{"compound": "a-InGaZnO4 obtained at a quenching rate of 3 K ps⁻¹", "system": "Ga atom (bonded to 5 O; 2.41 Å from the defect) at interstitial H (charge +1; as a hydroxyl; nearest metals Zn at 2.3 Å, Ga at 2.4 Å, Zn at 2.4 Å, In at 2.6 Å and Zn at 2.7 Å)", "method": "HSE06 on r2SCAN geometries", "remark": "such values missed their lab check; a learned potential made the glass", "quadrupole coupling C_Q of ⁷¹Ga [MHz]": 12.3}